First-principles data

wurtzite AlN, vacancy–Ga complex (Vac(Al)–Ga(Al)), charge 0, spin 3/2, about Cs symmetry, nucleus: Al with 4 N at 1.87 to 1.89 Å, 1.88 Å from the atom with the most spin, mean of 2 alike by HSE06 hybrid DFT => ²⁷Al quadrupolar coupling constant 3.00 MHz, η_EFG 0.88, Voronoi spin population of the atom 0.003 electrons, l = 0 projected spin population in the atom's PAW sphere -0.002 electrons, PAW-sphere p spin population of the atom -0.003 electrons, d contribution to the site's PAW-sphere spin magnetisation 0.004 electrons
α-Al2O3, H–Zr complex (H(i)–Zr(Al)), charge +1, spin 1/2, about C1 symmetry, nucleus: Al with 6 O at 1.88 to 1.94 Å and 1 H at 1.95 Å, 1.95 Å from the atom with the most spin by HSE06 hybrid DFT (remark: this charge is never the stable one) => ²⁷Al quadrupolar coupling constant 1.16 MHz, η_EFG 0.32, Voronoi spin population of the atom -0.004 electrons, l = 0 projected spin population in the atom's PAW sphere -0.002 electrons, PAW-sphere p spin population of the atom -0.003 electrons